Sn on Hf's site next to interstitial Li in monoclinic HfO2 (P21/c) was studied in r²SCAN, where its metastable trap level E_t − E_v (0/+1) equals 3.78 eV and its metastable trap level E_t − E_v (−1/0) equals 3.34 eV.